DFT (r2SCAN) run on Sc4GeTe2S [P2/m, No. 10] finished: mean Bader charge (Sc) = 1.59 e, mean Bader charge (Ge) = -2.03 e, mean Bader charge (Te) = -1.33 e, mean Bader charge (S) = -1.65 e
r2SCAN+rVV10 run on TlRhUSe3 [Cmcm, No. 63] finished: theoretical band gap = 0.00 eV
DFT (r2SCAN) run on Ca2GeB2O7 [P-421m, No. 113] finished: electron mass (in the ab plane) = 0.50 m_e, electron mass (along c) = 0.97 m_e
GW (G₀W₀@r2SCAN) run on high-pressure delta-V2O5 finished: theoretical band gap = 2.47 eV [experimental value: V2O5 (Pmmn): band gap = 2.2 eV]
r2SCAN+U run on Li2TlCrF6 [C2/c, No. 15] finished: volume = 13.0 Å³ per atom
DFT (r2SCAN) run on Au6GaSn [R-3, No. 148] finished: interband ε2 (0.5 eV) = 80, interband ε2 (0.75 eV) = 68, interband ε2 (1 eV) = 50, interband ε2 (1.25 eV) = 38, interband ε2 (1.5 eV) = 31, interband ε2 (2 eV) = 22
DFT (r2SCAN) run on BaAg2SiO4 [I222, No. 23] finished: mean Bader basin volume (Ag) = 18.2 Å³, mean Bader basin volume (Ba) = 22.7 Å³, mean Bader basin volume (Si) = 2.9 Å³, mean Bader basin volume (O) = 13.9 Å³
DFT (r2SCAN) run on Y5RuRh2 [Pbam, No. 55] finished: absorption of a small sphere in water (400 to 700 nm) = 13 μm²/μm³, absorption of a small sphere in water (700 to 1350 nm) = 5.2 μm²/μm³
hybrid DFT (HSE06) run on Mo3Te4Se2 [P3m1, No. 156] finished: theoretical band gap = 0.61 eV
r2SCAN+rVV10 run on Ba2ZnP2 [Cmc21, No. 36] finished: energy above hull = 31 meV/atom, cohesive energy = 3.73 eV/atom, density = 4.52 g/cm³
DFT (r2SCAN) run on CrMnRh2 [P4/mmm, No. 123] finished: volume = 13.6 Å³ per atom
DFT (r2SCAN) run on Ca2RuIrO6 [C2/m, No. 12] finished: energy of formation = -1.98 eV per atom
r2SCAN+rVV10 run on Tl2HgNpBr6 [R3, No. 146] finished: energy above hull = 141 meV/atom, cohesive energy = 3.07 eV/atom, density = 5.56 g/cm³, formation energy with spin-orbit coupling = -1.098 eV/atom
DFT (r2SCAN) run on BaInGa2Ge [Imm2, No. 44] finished: volume = 24.7 Å³ per atom
DFT (r2SCAN) run on Ce2ThN3 [P-3m1, No. 164] finished: magnetisation = 0.19 T, spin polarisation at Fermi level = 54 %
DFT (r2SCAN) run on Ga2MoO6 [P42/mnm, No. 136] finished: electron density of states mass = 0.84 m_e, effective density of conduction states at 300 K = 1.9e+19 per cm³, distance to the next conduction band = 1.29 eV, hole mass = 1.8 m_e, hole density of states mass = 1.8 m_e, effective density of valence states at 300 K = 5.9e+19 per cm³